We ran rev-vdW-DF2 on CHCCHC adsorbed on the Ru (10-11) facet and found that its d_min(C–Ru), adsorbate C to surface Ru is 2.04 Å, its longest carbon-carbon bond length in the adsorbate is 1.45 Å and its longest C-H bond length in the adsorbate is 1.10 Å.
When an O atom (bonded to 2 Ga and 1 Zn at 1.86 to 1.97 Å) in a-In–Ga–Zn–O with cation ratio In:Ga:Zn = 2:1:2 (quenched structure 1, no defects) is calculated with HSE06 on r²SCAN geometries (remark: such values missed their lab check; a learned potential made the glass), the ¹⁷O quadrupolar coupling constant C_Q is -2.72 MHz.
When the second transition state in the aqueous oxidation of the Si-H bond of SiH2F-H by peracetic acid (3 further explicit waters, etchant at 1 mol/L, multistep oxidation; at this point: H-O forms, Si-H breaks, O-O breaks and H transfer) is calculated with ωB97M-V/SMD//B3LYP-D4, the bond order (Wiberg) of the Si–H linkage to the departing fragment is 0.62, the IAO atomic charge at the Si centre is 1.15 e and the leaving H atom charge (IAO) is -0.20 e.
We ran harmonic transition-state theory on RPBE//rev-vdW-DF2 on the dissociation of adsorbed Ti(NH2) into adsorbed Ti(NH) and H on the N/Ti-terminated TiN(100) surface (remark: the barrier may be too low, as DFT didn't follow the whole path) and found that its log10 k_fwd (s⁻¹) at 200 °C is 5.0, its log10 k_fwd (s⁻¹) at 300 °C is 6.4, its log10 k_fwd (s⁻¹) at 400 °C is 7.3 and its log10(k_rev/s⁻¹) at 300 °C, per site at unit coverages is 9.0.
We ran rev-vdW-DF2 on the surface reaction MoO2Cl2_ads → MoOCl2_ads + O_ads on Mo(110) with 10.7 × 10¹⁴ cm⁻² of preadsorbed NH (periodic surface cell of 1.12 square nanometres) (remark: this method missed its lab check on clean surfaces' barriers; the layer rearranges into a higher form than its reference, and a lower one may exist) and found that its E_a from the adsorbed reactant is 0.99 eV, its E_TS relative to the gas-phase reactant is -1.74 eV and its ΔE_a,app (covered − clean), with gas-phase reference states is 2.96 eV.
We ran HSE06 (relaxed in HSE06) on interstitial O in amorphous In-Zn-O with an In/Zn atomic ratio of 1/1 (at a site where it rests at charge 0 as a peroxide ion, with O bonded to Zn at 2.04 Å, In at 2.19 Å, In at 2.21 Å, and O bonded to Zn at 2.16 Å, In at 2.23 Å, Fermi level at the conduction band minimum, against ½O2) (remark: a learned potential made the glass; not checked against measurements, and a related check on crystals missed; one site in one model) and found that its energy required to form the defect in charge state 0 is 0.87 eV, its energy required to form the defect in charge state -1 is 0.33 eV and its energy required to form the defect in charge state -2 is -0.37 eV.
We ran r²SCAN+rVV10 on a surface Zn atom (bonded to 3 O and F; 2.6 Å below the surface's top heavy atom; one of 4 alike) of fluorinated wurtzite ZnO(10-10), with 11.9 F per nm² (remark: the surface is metastable, as it has a lower form) and found that its smallest bond length d(Zn–O) is 1.87 Å, its length of the longest zinc–oxygen bond is 1.98 Å and its d(Zn–F) is 2.05 Å.
When P21/c monoclinic HfO2 with 12.5% Gd and 6.25% Si cation-site substitution and 3.12% compensating O-site vacancies (fully relaxed, single Hf26Gd4Si2O62 SQS) is calculated with r²SCAN+rVV10, the β angle is 100.1 ° and the cell volume normalised by the number of cation sites is 35.35 Å³.